Relaxed structures from a DFT study of a vacancy of B beside O on N's site in free-standing monolayer h-BN

They can include metastable forms and reference structures, such as a clean host or a free molecule. Learned potentials proposed many of the starting structures, and made any amorphous part.

A slab (B80N80O, charge +2), relaxed in r2SCAN+rVV10:
161
Lattice="22.4948 0 0 -11.2474 19.4811 0 0 0 16" pbc="T T F"
N 11.251 3.592 7.944
B 9.995 4.309 7.937
B 12.506 4.309 7.937
N 7.49 5.757 7.942
N 9.996 5.751 7.918
N 12.505 5.751 7.916
N 15.011 5.757 7.935
B 8.743 6.472 7.921
B 11.251 6.469 7.907
B 13.758 6.472 7.915
B 16.257 6.485 7.942
N 6.246 7.929 7.939
N 8.746 7.914 7.909
N 11.251 7.91 7.894
N 13.755 7.914 7.899
N 16.255 7.929 7.924
B 7.498 8.642 7.921
B 9.999 8.629 7.898
B 12.502 8.629 7.892
B 15.004 8.642 7.906
B -4.996 8.665 7.934
N -4.996 10.108 7.924
N 5.003 10.108 7.946
N 7.497 10.084 7.92
N 9.998 10.07 7.898
N 12.503 10.07 7.891
N 15.004 10.084 7.901
B -3.751 10.841 7.936
B 6.255 10.819 7.936
B 8.748 10.793 7.913
B 11.251 10.785 7.898
B 13.753 10.793 7.898
B 16.246 10.819 7.913
N 8.747 12.233 7.927
N 11.251 12.222 7.913
N 13.754 12.233 7.91
N -6.25 12.263 7.92
N -3.753 12.283 7.937
N 6.256 12.263 7.945
B 9.999 12.936 7.93
B 12.502 12.936 7.922
B -5.006 12.997 7.935
B -2.505 13.008 7.949
B 7.508 12.974 7.945
B 14.993 12.974 7.924
N -7.509 14.417 7.944
N -5.015 14.443 7.948
N 12.503 14.37 7.945
B 2.302 0.019 8.019
B 4.898 -0.001 8
B 7.449 -0.002 7.985
B 15.052 -0.002 7.994
B 17.603 -0.001 8.011
B 20.199 0.019 8.03
N 4.935 1.44 8.004
N 7.462 1.438 7.981
N 9.988 1.437 7.97
N 12.513 1.437 7.972
N 15.039 1.438 7.987
N 17.566 1.44 8.012
N 2.406 1.459 8.041
N 20.095 1.46 8.049
B 3.685 2.165 8.022
B 6.205 2.154 7.989
B 8.727 2.151 7.968
B 11.251 2.152 7.962
B 13.775 2.151 7.971
B 16.296 2.154 7.993
B 18.816 2.165 8.028
N 3.722 3.612 8.018
N 6.224 3.598 7.979
N 8.736 3.593 7.953
N 13.766 3.593 7.953
N 16.277 3.598 7.98
N 18.779 3.613 8.02
B 4.978 4.326 7.992
B 7.483 4.315 7.957
B 15.018 4.315 7.956
B 17.523 4.326 7.99
B -2.491 4.37 8.03
B 2.498 4.369 8.031
N -2.494 5.808 8.009
N 0.003 5.829 8.03
N 2.5 5.808 8.013
N 4.99 5.772 7.978
N 17.511 5.772 7.971
B -3.745 6.515 7.979
B -1.248 6.536 8.01
B 1.254 6.536 8.013
B 3.751 6.515 7.987
B 6.244 6.485 7.952
N -3.745 7.955 7.958
N -1.248 7.974 7.986
N 1.254 7.974 7.991
N 3.752 7.955 7.971
B -2.5 8.685 7.965
B 0.003 8.694 7.982
B 2.507 8.685 7.976
B 5.002 8.665 7.951
N -2.499 10.127 7.951
N 0.003 10.133 7.967
N 2.505 10.127 7.964
B -1.248 10.849 7.957
B 1.255 10.849 7.964
B 3.758 10.841 7.956
N -1.25 12.292 7.953
N 1.256 12.292 7.962
N 3.76 12.283 7.958
B 0.003 13.012 7.96
B 2.511 13.008 7.964
B 5.012 12.997 7.958
N 5.022 14.443 7.971
N 7.515 14.417 7.964
N 9.998 14.37 7.954
N -2.508 14.451 7.957
N 0.003 14.453 7.965
N 2.515 14.451 7.971
B 8.77 15.121 7.97
B 11.251 15.062 7.962
B 13.731 15.121 7.956
B -6.273 15.157 7.955
B -3.766 15.168 7.959
B -1.253 15.17 7.966
B 1.259 15.17 7.973
B 3.772 15.168 7.977
B 6.279 15.157 7.976
N 11.251 16.475 7.985
N -8.783 16.567 7.979
N -6.294 16.605 7.974
N -3.778 16.61 7.972
N -1.257 16.611 7.974
N 1.264 16.611 7.98
N 3.784 16.61 7.988
N 6.301 16.605 7.992
N 8.79 16.568 7.991
B -7.561 17.321 7.986
B -5.041 17.325 7.979
B -2.521 17.325 7.976
B 0.003 17.327 7.979
B 2.527 17.325 7.987
B 5.047 17.325 7.995
B 7.567 17.321 8
B 10.069 17.251 7.998
B 12.433 17.251 7.991
N -10.172 18.663 8.007
N 10.178 18.663 8.016
N -7.636 18.765 8.003
N -5.071 18.766 7.99
N -2.53 18.766 7.981
N 0.003 18.766 7.981
N 2.536 18.766 7.989
N 5.077 18.766 8.002
N 7.642 18.765 8.015
B -1.262 19.478 7.978
B 1.268 19.478 7.981
O 0.003 1.609 8.109
B -1.197 2.247 8.076
B 1.203 2.247 8.073
N -1.238 3.676 8.06
N 1.244 3.676 8.059
B 0.003 4.399 8.054

A slab (B80N80O, charge +2, net moment 2 μB), relaxed in r2SCAN+rVV10:
161
Lattice="22.4948 0 0 -11.2474 19.4811 0 0 0 16" pbc="T T F"
N 11.243 12.248 7.939
N 13.746 12.252 7.94
B 9.99 12.966 7.94
B 12.495 12.965 7.93
B 14.994 12.977 7.943
N -7.5 14.419 7.935
N 9.99 14.405 7.928
N 12.496 14.405 7.92
B -6.255 15.15 7.95
B 8.742 15.131 7.939
B 11.242 15.113 7.922
B 13.744 15.129 7.926
N 11.243 16.546 7.924
N -8.747 16.57 7.931
N 8.738 16.571 7.941
B 10.009 17.269 7.934
B 12.476 17.264 7.932
N -9.905 18.664 7.945
N 9.895 18.664 7.937
B 2.471 0.028 7.983
B 4.98 0.005 7.998
B 7.485 0.002 8.01
B 9.99 0.002 8.016
B 12.496 0.002 8.017
B 15.002 0.002 8.012
B 17.507 0.004 8.001
B 20.018 0.027 7.983
N 4.972 1.448 8.024
N 7.482 1.445 8.027
N 9.99 1.444 8.027
N 12.496 1.444 8.026
N 15.004 1.444 8.024
N 17.513 1.448 8.021
N 2.453 1.464 8.023
N 20.032 1.464 8.021
O -0.004 1.55 8.031
B -1.22 2.201 8.038
B 1.209 2.202 8.04
B 3.719 2.174 8.037
B 6.23 2.167 8.035
B 8.737 2.163 8.032
B 11.243 2.162 8.03
B 13.749 2.163 8.028
B 16.257 2.166 8.028
B 18.767 2.173 8.032
N 8.739 3.605 8.041
N 11.243 3.605 8.034
N 13.747 3.605 8.032
N 16.25 3.608 8.038
N 18.751 3.616 8.049
B 7.489 4.327 8.047
B 9.991 4.325 8.036
B 12.495 4.325 8.031
B 14.998 4.327 8.034
B 17.498 4.332 8.045
N 7.491 5.769 8.048
N 9.992 5.767 8.031
N 12.494 5.767 8.024
N 14.995 5.769 8.029
N 17.495 5.775 8.045
B 8.741 6.488 8.033
B 11.243 6.486 8.02
B 13.744 6.488 8.019
B 16.244 6.493 8.031
N -3.753 7.945 8.042
N 6.242 7.935 8.044
N 8.742 7.93 8.019
N 11.243 7.929 8.003
N 13.744 7.93 8.002
N 16.244 7.935 8.017
B 9.992 8.648 7.999
B 12.493 8.648 7.99
B -2.505 8.669 8.046
B 4.994 8.661 8.048
B 7.492 8.653 8.022
B 14.994 8.652 7.998
B 17.492 8.661 8.02
N -5.002 10.103 8.001
N -2.504 10.111 8.029
N -0.005 10.114 8.048
N 2.495 10.111 8.049
N 4.993 10.103 8.031
N 7.491 10.095 8.003
N 9.992 10.09 7.977
N 12.494 10.09 7.967
N 14.994 10.095 7.976
B -3.754 10.828 8.007
B -1.255 10.832 8.031
B 1.245 10.833 8.042
B 3.745 10.828 8.032
B 6.243 10.82 8.008
B 8.742 10.811 7.979
B 11.243 10.807 7.959
B 13.744 10.811 7.959
B 16.243 10.819 7.978
N -6.251 12.262 7.961
N -3.754 12.271 7.99
N -1.255 12.275 8.015
N 1.245 12.275 8.025
N 3.745 12.271 8.016
N 6.242 12.262 7.99
N 8.74 12.252 7.959
B -5.004 12.988 7.97
B -2.505 12.994 7.998
B -0.004 12.995 8.015
B 2.496 12.994 8.015
B 4.995 12.989 7.997
B 7.492 12.977 7.967
N -5.005 14.432 7.963
N -2.506 14.437 7.989
N -0.005 14.438 8.006
N 2.496 14.437 8.005
N 4.996 14.432 7.987
N 7.491 14.419 7.956
B -3.756 15.156 7.977
B -1.255 15.159 7.998
B 1.246 15.159 8.005
B 3.747 15.156 7.995
B 6.246 15.151 7.971
N -6.259 16.596 7.957
N -3.759 16.6 7.981
N -1.256 16.601 7.998
N 1.247 16.601 8.004
N 3.749 16.599 7.995
N 6.249 16.595 7.973
B -7.511 17.314 7.953
B -5.01 17.32 7.977
B -2.508 17.321 7.995
B -0.004 17.321 8.005
B 2.499 17.32 8.004
B 5.001 17.32 7.989
B 7.502 17.315 7.963
N -7.518 18.762 7.976
N -5.016 18.763 7.994
N -2.51 18.763 8.007
N -0.004 18.763 8.013
N 2.501 18.763 8.011
N 5.007 18.763 8.001
N 7.509 18.761 7.982
N -1.249 3.638 8.06
N 1.24 3.638 8.065
N 3.735 3.616 8.06
N 6.236 3.608 8.05
B -2.503 4.348 8.06
B 2.494 4.348 8.069
B 4.988 4.333 8.06
B -0.005 4.362 8.07
N -2.503 5.788 8.065
N -0.005 5.798 8.08
N 2.494 5.788 8.079
N 4.991 5.775 8.066
B -3.753 6.503 8.052
B -1.256 6.512 8.072
B 1.246 6.513 8.08
B 3.745 6.503 8.072
B 6.242 6.493 8.054
N 3.744 7.945 8.066
N -1.255 7.953 8.065
N 1.246 7.952 8.074
B -0.004 8.672 8.064
B 2.496 8.669 8.064

A slab (B80N80O, charge +1, net moment 1 μB), relaxed in r2SCAN+rVV10:
161
Lattice="22.4948 0 0 -11.2474 19.4811 0 0 0 16" pbc="T T F"
B 2.472 0.024 7.997
B 4.982 0.005 8.006
B 7.489 0.002 8.01
B 9.995 0 8.01
B 12.499 0.002 8.008
B 15.007 0.003 8.006
B 17.511 0.003 8.003
B 20.02 0.026 7.999
N 4.978 1.448 8.011
N 7.487 1.444 8.013
N 9.995 1.443 8.012
N 12.501 1.443 8.009
N 15.009 1.444 8.007
N 17.518 1.448 8.005
N 2.459 1.464 8.009
N 20.038 1.463 8.004
O 0.001 1.551 8.01
B -1.213 2.202 8.009
B 1.217 2.201 8.012
B 3.725 2.173 8.014
B 6.234 2.164 8.014
B 8.74 2.163 8.014
B 11.248 2.163 8.012
B 13.754 2.162 8.009
B 16.26 2.166 8.007
B 18.771 2.174 8.006
N -1.244 3.638 8.012
N 1.245 3.638 8.017
N 3.74 3.615 8.019
N 6.241 3.608 8.019
N 8.744 3.605 8.017
N 11.248 3.604 8.014
N 13.752 3.605 8.011
N 16.255 3.608 8.009
N 18.756 3.615 8.01
B -2.498 4.348 8.012
B 2.5 4.347 8.02
B 4.992 4.332 8.021
B 7.494 4.327 8.019
B 9.996 4.323 8.017
B 12.498 4.325 8.014
B 15.002 4.328 8.011
B 17.503 4.332 8.011
B 0.002 4.363 8.016
N -2.498 5.787 8.015
N 0.001 5.797 8.019
N 2.499 5.788 8.022
N 4.996 5.775 8.023
N 7.495 5.769 8.022
N 9.997 5.766 8.019
N 12.499 5.766 8.016
N 15 5.769 8.013
N 17.5 5.775 8.013
B -3.748 6.504 8.015
B -1.25 6.512 8.018
B 1.251 6.513 8.022
B 3.75 6.503 8.024
B 6.247 6.491 8.023
B 8.745 6.487 8.021
B 11.248 6.487 8.018
B 13.749 6.487 8.015
B 16.248 6.493 8.014
N -3.748 7.944 8.016
N 3.749 7.944 8.024
N 6.247 7.935 8.024
N 8.747 7.93 8.022
N 11.248 7.928 8.019
N 13.749 7.93 8.016
N 16.249 7.935 8.015
N -1.25 7.952 8.019
N 1.251 7.952 8.022
B 9.998 8.647 8.02
B 12.497 8.648 8.017
B -4.998 8.66 8.016
B -2.501 8.669 8.017
B 0.001 8.673 8.02
B 2.502 8.668 8.023
B 4.998 8.661 8.023
B 7.498 8.653 8.022
B 14.999 8.653 8.016
N -4.997 10.103 8.015
N -2.499 10.11 8.017
N 0.001 10.113 8.019
N 2.5 10.11 8.021
N 4.998 10.103 8.022
N 7.497 10.094 8.021
N 9.997 10.09 8.019
N 12.499 10.089 8.017
N 14.999 10.094 8.015
B -6.248 10.82 8.014
B -3.749 10.829 8.015
B -1.249 10.831 8.017
B 1.25 10.832 8.019
B 3.751 10.829 8.02
B 6.249 10.818 8.02
B 8.746 10.81 8.019
B 11.249 10.808 8.017
B 13.749 10.81 8.015
N 11.248 12.248 8.014
N -6.246 12.262 8.012
N -3.749 12.271 8.013
N -1.249 12.275 8.015
N 1.251 12.275 8.016
N 3.75 12.271 8.017
N 6.247 12.262 8.017
N 8.745 12.252 8.016
N 13.75 12.252 8.012
B -4.999 12.988 8.012
B -2.501 12.994 8.013
B 0.001 12.996 8.015
B 2.501 12.993 8.015
B 4.999 12.988 8.015
B 7.498 12.977 8.014
B 9.997 12.964 8.013
B 12.499 12.966 8.011
B 14.999 12.978 8.01
N -7.495 14.419 8.007
N -5 14.432 8.009
N -2.5 14.437 8.011
N 0.001 14.438 8.012
N 2.502 14.437 8.012
N 5.001 14.432 8.011
N 7.496 14.419 8.01
N 9.995 14.404 8.008
N 12.501 14.404 8.006
B 6.252 15.148 8.009
B 8.746 15.129 8.006
B 11.25 15.113 8.005
B 13.749 15.129 8.003
B -6.251 15.151 8.007
B -3.751 15.157 8.009
B -1.25 15.157 8.011
B 1.25 15.158 8.011
B 3.753 15.157 8.01
N 11.248 16.545 7.999
N -8.743 16.57 7.998
N -6.254 16.595 8.004
N -3.753 16.599 8.008
N -1.251 16.601 8.009
N 1.252 16.601 8.009
N 3.755 16.599 8.007
N 6.255 16.595 8.005
N 8.744 16.57 8.001
B -7.506 17.316 8
B -5.005 17.318 8.006
B -2.504 17.321 8.009
B 0.001 17.321 8.009
B 2.504 17.32 8.008
B 5.005 17.32 8.005
B 7.507 17.315 8.002
B 10.017 17.263 7.997
B 12.48 17.269 7.992
N -9.902 18.663 7.976
N 9.902 18.663 7.992
N -7.514 18.761 8.001
N -5.011 18.763 8.007
N -2.505 18.763 8.009
N 0 18.763 8.009
N 2.506 18.763 8.007
N 5.012 18.763 8.004
N 7.515 18.762 8

A slab (B80N80O, charge +1, net moment 3 μB), relaxed in r2SCAN+rVV10:
161
Lattice="22.4948 0 0 -11.2474 19.4811 0 0 0 16" pbc="T T F"
N -9.852 18.668 7.794
N 9.854 18.669 7.761
B 19.989 0.021 7.947
B 10.005 17.278 7.914
B 12.491 17.277 7.938
B 2.508 0.022 7.975
N 20.027 1.457 8.046
B 8.743 15.134 8.043
N -8.736 16.575 8.021
N 8.737 16.575 7.98
N 11.248 16.568 7.973
B 7.494 17.316 8.004
N -7.488 18.761 8.037
N 7.489 18.761 7.997
B 5.001 0.004 8.093
B 14.998 0.003 8.128
B 17.495 0.004 8.059
N 4.987 1.448 8.114
N 15.003 1.445 8.147
N 17.509 1.448 8.095
O 0.001 1.529 8.057
N 2.469 1.458 8.06
B -1.218 2.185 8.069
B 1.219 2.186 8.073
B 3.733 2.172 8.108
B 6.243 2.167 8.15
B 16.254 2.166 8.139
B 18.763 2.171 8.098
N -1.244 3.623 8.116
N 1.246 3.624 8.114
N 3.743 3.612 8.142
N 18.753 3.611 8.146
B -2.499 4.339 8.149
B 2.5 4.339 8.141
B 0 4.351 8.134
N 6.247 12.263 8.145
N 8.746 12.258 8.14
B 4.998 12.986 8.141
B 7.496 12.981 8.123
B 9.998 12.975 8.124
B 12.498 12.975 8.148
N -7.494 14.422 8.141
N 4.998 14.43 8.117
N 7.494 14.422 8.083
N 9.996 14.416 8.072
N 12.499 14.417 8.097
B -6.247 15.149 8.146
B 6.248 15.149 8.083
B 11.248 15.132 8.052
B 13.752 15.134 8.086
B 3.749 15.155 8.13
N -6.247 16.594 8.114
N 3.749 16.597 8.118
N 6.247 16.594 8.056
B -7.494 17.315 8.052
B -4.996 17.318 8.136
B 2.501 17.319 8.142
B 4.997 17.318 8.086
N -4.998 18.762 8.129
N 2.501 18.762 8.146
N 4.999 18.762 8.089
B 7.498 0.003 8.156
B 9.999 0.002 8.177
B 12.497 0.001 8.167
N 7.493 1.445 8.162
N 9.997 1.444 8.185
N 12.5 1.444 8.179
B 8.745 2.165 8.182
B 11.248 2.166 8.191
B 13.752 2.164 8.175
N 6.244 3.609 8.169
N 8.746 3.607 8.194
N 11.248 3.607 8.206
N 13.75 3.607 8.198
N 16.252 3.608 8.174
B 4.995 4.331 8.165
B 7.496 4.33 8.189
B 9.998 4.327 8.207
B 12.498 4.327 8.212
B 15 4.329 8.2
B 17.501 4.33 8.177
N -2.498 5.779 8.184
N 0 5.786 8.168
N 2.499 5.78 8.167
N 4.997 5.774 8.18
N 7.497 5.771 8.199
N 9.997 5.77 8.217
N 12.498 5.77 8.226
N 14.999 5.771 8.223
N 17.499 5.773 8.207
B -3.749 6.499 8.208
B -1.25 6.504 8.188
B 1.25 6.504 8.176
B 3.75 6.499 8.179
B 6.249 6.493 8.192
B 8.747 6.491 8.209
B 11.248 6.491 8.225
B 13.749 6.491 8.231
B 16.247 6.493 8.225
N -3.748 7.94 8.228
N -1.25 7.944 8.209
N 1.25 7.945 8.193
N 3.749 7.94 8.187
N 6.248 7.936 8.193
N 8.747 7.934 8.208
N 11.248 7.933 8.225
N 13.748 7.933 8.238
N 16.248 7.936 8.239
B -4.997 8.659 8.238
B -2.5 8.663 8.224
B 0 8.666 8.205
B 2.501 8.663 8.191
B 4.998 8.659 8.187
B 7.498 8.656 8.195
B 9.999 8.653 8.211
B 12.497 8.653 8.228
B 14.998 8.656 8.239
N -4.998 10.102 8.239
N -2.499 10.106 8.23
N 0 10.107 8.21
N 2.5 10.106 8.19
N 4.998 10.102 8.179
N 7.497 10.098 8.18
N 9.997 10.096 8.194
N 12.498 10.096 8.215
N 14.998 10.098 8.233
B -6.248 10.82 8.23
B -3.749 10.826 8.232
B -1.249 10.827 8.219
B 1.249 10.827 8.197
B 3.749 10.826 8.178
B 6.249 10.82 8.168
B 8.746 10.816 8.173
B 11.248 10.816 8.191
B 13.749 10.816 8.213
N -6.246 12.263 8.212
N -3.748 12.268 8.223
N -1.249 12.27 8.213
N 1.25 12.27 8.19
N 3.749 12.268 8.164
N 11.248 12.257 8.157
N 13.749 12.259 8.185
B -7.496 12.981 8.181
B -4.997 12.987 8.207
B -2.5 12.99 8.213
B 0 12.992 8.198
B 2.501 12.99 8.17
N -4.998 14.431 8.183
N -2.499 14.433 8.199
N 0 14.434 8.188
N 2.5 14.433 8.157
B -3.748 15.155 8.184
B -1.248 15.155 8.19
B 1.249 15.155 8.169
N -3.749 16.597 8.167
N -1.249 16.598 8.181
N 1.25 16.598 8.162
B -2.5 17.319 8.174
B 0 17.32 8.173
N -2.5 18.762 8.171
N 0.001 18.762 8.174

A slab (B80N80O, charge +1, net moment 1 μB), relaxed in r2SCAN+rVV10:
161
Lattice="22.4948 0 0 -11.2474 19.4811 0 0 0 16" pbc="T T F"
B 2.472 0.024 7.982
B 4.982 0.004 7.993
B 7.489 0.002 8.003
B 9.995 0 8.016
B 12.499 0.002 8.028
B 15.007 0.003 8.035
B 17.511 0.003 8.033
B 20.02 0.026 8.019
N 4.978 1.448 7.996
N 7.487 1.444 8.004
N 9.995 1.443 8.016
N 12.501 1.443 8.028
N 15.008 1.444 8.033
N 17.518 1.448 8.03
N 2.459 1.464 7.996
N 20.038 1.463 8.018
O 0.001 1.55 8.007
B -1.213 2.202 8.012
B 1.217 2.201 8.003
B 3.725 2.173 7.999
B 6.234 2.164 8.002
B 8.74 2.163 8.012
B 11.248 2.163 8.023
B 13.754 2.162 8.031
B 16.26 2.166 8.032
B 18.771 2.174 8.024
N -1.244 3.638 8.014
N 1.245 3.638 8.006
N 3.74 3.615 8.004
N 6.241 3.608 8.007
N 8.744 3.605 8.016
N 11.248 3.604 8.025
N 13.752 3.605 8.031
N 16.255 3.608 8.031
N 18.756 3.615 8.024
B -2.498 4.348 8.019
B 2.5 4.347 8.007
B 4.992 4.332 8.008
B 7.494 4.327 8.014
B 9.996 4.323 8.023
B 12.498 4.325 8.03
B 15.002 4.328 8.032
B 17.503 4.332 8.028
B 0.002 4.363 8.011
N -2.498 5.787 8.021
N 0.001 5.797 8.014
N 2.499 5.788 8.012
N 4.996 5.775 8.015
N 7.495 5.769 8.021
N 9.997 5.766 8.028
N 12.499 5.766 8.033
N 15 5.769 8.033
N 17.5 5.775 8.028
B -3.748 6.504 8.025
B -1.25 6.512 8.019
B 1.251 6.513 8.015
B 3.75 6.503 8.017
B 6.247 6.491 8.022
B 8.745 6.487 8.028
B 11.248 6.487 8.033
B 13.749 6.487 8.034
B 16.248 6.493 8.031
N -3.748 7.944 8.026
N 3.749 7.944 8.024
N 6.247 7.935 8.03
N 8.747 7.93 8.035
N 11.248 7.928 8.037
N 13.749 7.93 8.035
N 16.249 7.935 8.031
N -1.25 7.952 8.022
N 1.251 7.952 8.021
B 9.998 8.647 8.039
B 12.497 8.648 8.037
B -4.998 8.66 8.028
B -2.501 8.669 8.024
B 0.001 8.673 8.023
B 2.502 8.668 8.025
B 4.998 8.661 8.031
B 7.498 8.653 8.036
B 14.999 8.653 8.033
N -4.997 10.103 8.026
N -2.499 10.11 8.024
N 0.001 10.113 8.026
N 2.5 10.11 8.031
N 4.998 10.103 8.038
N 7.497 10.094 8.043
N 9.997 10.09 8.043
N 12.499 10.089 8.038
N 14.999 10.094 8.032
B -6.248 10.82 8.027
B -3.749 10.829 8.024
B -1.249 10.831 8.025
B 1.25 10.832 8.03
B 3.751 10.829 8.037
B 6.249 10.818 8.043
B 8.746 10.81 8.045
B 11.249 10.808 8.041
B 13.749 10.81 8.033
N 11.248 12.248 8.04
N -6.246 12.262 8.023
N -3.749 12.271 8.021
N -1.249 12.275 8.025
N 1.251 12.275 8.033
N 3.75 12.271 8.042
N 6.247 12.262 8.048
N 8.745 12.252 8.048
N 13.75 12.252 8.029
B -4.999 12.988 8.019
B -2.501 12.994 8.021
B 0.001 12.996 8.029
B 2.501 12.993 8.038
B 4.999 12.988 8.046
B 7.498 12.977 8.049
B 9.997 12.964 8.044
B 12.499 12.966 8.032
B 14.999 12.978 8.022
N -7.495 14.419 8.014
N -5 14.432 8.012
N -2.5 14.437 8.018
N 0.001 14.438 8.028
N 2.502 14.437 8.039
N 5.001 14.432 8.047
N 7.496 14.419 8.048
N 9.995 14.405 8.041
N 12.501 14.404 8.024
B 6.252 15.148 8.047
B 8.746 15.129 8.042
B 11.25 15.113 8.029
B 13.749 15.129 8.012
B -6.251 15.151 8.008
B -3.751 15.157 8.012
B -1.25 15.157 8.022
B 1.25 15.158 8.033
B 3.753 15.157 8.043
N 11.248 16.545 8.018
N -8.743 16.57 7.998
N -6.254 16.595 8
N -3.753 16.599 8.007
N -1.251 16.601 8.019
N 1.252 16.601 8.032
N 3.755 16.599 8.042
N 6.255 16.595 8.044
N 8.744 16.57 8.035
B -7.506 17.316 7.993
B -5.005 17.318 8.001
B -2.504 17.321 8.011
B 0.001 17.321 8.025
B 2.504 17.32 8.036
B 5.005 17.32 8.042
B 7.508 17.315 8.037
B 10.017 17.263 8.021
B 12.48 17.269 7.993
N -9.902 18.663 7.951
N 9.902 18.663 8.01
N -7.514 18.761 7.988
N -5.011 18.763 7.997
N -2.505 18.763 8.009
N 0 18.763 8.023
N 2.506 18.763 8.034
N 5.012 18.763 8.038
N 7.514 18.762 8.031

A slab (B80N80O, net moment 2 μB), relaxed in r2SCAN+rVV10:
161
Lattice="22.4948 0 0 -11.2474 19.4811 0 0 0 16" pbc="T T F"
N -9.863 18.668 7.65
B 2.498 0.017 7.837
B 4.998 0.004 7.91
B 7.497 0.001 7.938
N 4.986 1.447 7.935
N 7.492 1.445 7.947
N 2.467 1.456 7.933
B 16.248 6.493 7.948
N -3.748 7.94 7.947
N 13.748 7.933 7.946
N 16.248 7.935 7.94
B -4.998 8.659 7.94
B 14.998 8.655 7.94
N -4.998 10.101 7.934
N -2.499 10.105 7.948
N 14.998 10.098 7.934
B -6.248 10.821 7.93
B -3.749 10.825 7.938
B 13.748 10.817 7.939
N -6.246 12.263 7.924
N -3.748 12.267 7.933
N 13.749 12.259 7.933
B -7.496 12.981 7.922
B -4.998 12.987 7.924
B -2.499 12.99 7.942
B 12.498 12.978 7.947
N -7.494 14.423 7.911
N -4.997 14.43 7.918
N -2.499 14.433 7.939
N 12.498 14.419 7.936
B 13.749 15.138 7.908
B -6.247 15.15 7.908
B -3.749 15.153 7.927
N -8.739 16.577 7.878
N -6.247 16.594 7.899
N -3.749 16.596 7.926
B -7.497 17.314 7.876
B -4.999 17.317 7.914
B -2.5 17.318 7.94
B 12.487 17.285 7.862
N -7.492 18.761 7.874
N -5 18.761 7.921
N -2.5 18.761 7.944
B 9.997 0.001 7.956
B 12.498 0.001 7.975
B 14.999 0.001 8.003
B 17.497 0.003 8.048
N 9.996 1.444 7.957
N 12.5 1.444 7.97
N 15.004 1.444 7.99
N 17.51 1.447 8.018
O 0.001 1.529 7.987
N 20.03 1.454 8.037
B -1.219 2.184 8.004
B 1.22 2.184 7.966
B 3.731 2.168 7.952
B 6.24 2.166 7.95
B 8.745 2.164 7.955
B 11.248 2.164 7.963
B 13.751 2.164 7.975
B 16.256 2.165 7.992
B 18.766 2.167 8.006
N -1.244 3.623 7.982
N 1.246 3.624 7.98
N 3.742 3.611 7.976
N 6.244 3.608 7.966
N 8.746 3.607 7.962
N 11.248 3.607 7.961
N 13.75 3.607 7.965
N 16.252 3.608 7.97
N 18.754 3.61 7.974
B -2.498 4.338 7.973
B 0 4.349 7.979
B 2.499 4.339 7.98
B 4.995 4.33 7.976
B 7.496 4.328 7.968
B 9.997 4.327 7.962
B 12.499 4.327 7.96
B 15 4.328 7.961
B 17.501 4.33 7.965
N -2.498 5.779 7.962
N 0 5.786 7.974
N 2.499 5.78 7.983
N 4.997 5.773 7.983
N 7.497 5.771 7.975
N 9.997 5.77 7.965
N 12.498 5.77 7.956
N 14.999 5.77 7.951
N 17.499 5.772 7.953
B -3.749 6.498 7.953
B -1.25 6.504 7.966
B 1.251 6.504 7.978
B 3.75 6.498 7.985
B 6.248 6.493 7.982
B 8.747 6.491 7.972
B 11.248 6.49 7.96
B 13.748 6.491 7.95
N -1.25 7.944 7.961
N 1.25 7.944 7.977
N 3.749 7.94 7.987
N 6.248 7.936 7.987
N 8.747 7.933 7.978
N 11.248 7.933 7.961
B -2.5 8.664 7.951
B 0 8.665 7.968
B 2.501 8.664 7.983
B 4.999 8.659 7.991
B 7.498 8.655 7.987
B 9.998 8.654 7.972
B 12.498 8.654 7.952
N 0 10.107 7.967
N 2.5 10.105 7.985
N 4.998 10.101 7.997
N 7.497 10.098 7.996
N 9.997 10.096 7.979
N 12.498 10.096 7.951
B -1.25 10.827 7.956
B 1.25 10.827 7.977
B 3.75 10.825 7.995
B 6.248 10.821 8.003
B 8.748 10.817 7.995
B 11.248 10.816 7.967
N -1.249 12.269 7.954
N 1.25 12.269 7.978
N 3.749 12.267 8.001
N 6.247 12.263 8.015
N 8.747 12.259 8.01
N 11.248 12.257 7.972
B 0 12.991 7.966
B 2.5 12.99 7.992
B 4.999 12.987 8.014
B 7.497 12.981 8.023
B 9.997 12.978 8.003
N 0 14.433 7.966
N 2.499 14.433 7.996
N 4.998 14.43 8.026
N 7.495 14.423 8.044
N 9.997 14.418 8.026
B 6.248 15.15 8.045
B 11.247 15.136 7.985
B -1.25 15.155 7.952
B 1.25 15.154 7.981
B 3.749 15.153 8.014
N -1.25 16.597 7.952
N 1.25 16.597 7.981
N 3.75 16.596 8.016
N 11.247 16.576 7.992
B 0 17.319 7.966
B 2.5 17.318 7.996
B 5 17.317 8.036
N 0 18.761 7.965
N 2.501 18.761 7.991
N 5.001 18.761 8.029
B 19.997 0.016 8.143
B 8.746 15.138 8.057
N 6.247 16.593 8.06
N 8.739 16.577 8.098
B 7.497 17.314 8.093
B 10.007 17.285 8.125
N 7.492 18.76 8.097
N 9.862 18.667 8.35
